- YAg2Ga2 in I4/mmm: HSE12s calculated band gap 0.00 eV
- KInAg₂F₄ in Pm, #6: GGA-PBEsol calculated band gap 0.00 eV
- Sc₃ZrCu₂ in P4/mmm, #123, +2.4% biaxial strain in (001), no Poisson relaxation: HSE calculated band gap 0.00 eV
- AgCd₂InO₄ in I4̄2m, #121, cell parameters taken from AgZn₂InO₄: WC calculated band gap 0.00 eV
- SrCu₂Te₂ in I4/mmm, #139, uniaxial strain ∥ [100]: +1.2%: rev-vdW-DF2 calculated band gap 0.15 eV
- Cu₂O in Pn3̄m, #224: SOGGA calculated band gap 0.54 eV [lab value: band gap 2.2 eV (direct)]
- Hf₂TiN₂ in R3m, #160: r²SCAN calculated band gap 0.00 eV
- Ta₃Ga in P4/mmm, #123: HISS calculated band gap 0.00 eV
- CaMg₃Se₄ in Cm, #8, at a pressure of 3 GPa: HSEsol calculated band gap 2.76 eV
- 4H-ZnS, uniaxial strain ∥ [0001]: +1%: BEEF-vdW calculated band gap 2.05 eV [lab value: unstrained ZnS (4H, P63mc): band gap 3.85 eV]
- w-BN, uniaxial strain ∥ [112̄0]: +2.4%: DD-r2SCANH calculated band gap 7.33 eV [lab value: unstrained BN (hexagonal (α-BN), P63/mmc): band gap 6.0 eV (approximate)]
- MnFeNiGa in F4̄3m, #216, at a pressure of 5 GPa: WC calculated band gap 0.00 eV
- AgAsO₃ in C2/m, #12: evGW0@r2SCAN calculated band gap 2.20 eV
- Li₂SrSe₂ in P3̄m1, #164: AM05 calculated band gap 2.89 eV
- NbRu₃Si₂ in P4/mmm, #123: HSEsol calculated band gap 0.00 eV
- MgCd₄SSe₄ in Imm2, #44: HSE calculated band gap 1.86 eV